crystal  case  theory  remark  ⁶⁷Zn quadrupolar coupling constant C_Q [MHz]  quadrupole asymmetry parameter η
amorphous InGaZnO4 (cooled at 270 K/ps)  Zn atom (bonded to 4 O; to 3 O without the defect; 3.89 Å from the defect) at interstitial H (charge -1; as H on metal; nearest metals Ga at 1.6 Å, Ga at 2.0 Å, In at 2.6 Å, Zn at 3.5 Å and Zn at 3.5 Å)  r²SCAN  such values missed their lab check; a learned potential made the glass; usually not the lowest form at this charge; the sign means little, as η is near 1  29.5  0.92